DFT results

Crystal & Symmetry & Case & Theory & Conduction band minimum below the vacuum level [eV] \\
\hline
BaH2 & Pnma & (001) surface, 3.9 Å film & HSEsol & 1.09 \\